According to DFT (r2SCAN), TiBe (No. 221) has an incompressibility of 130 GPa. At the r2SCAN+U level, NiV9O15 (P-1) shows an incompressibility of 225 GPa.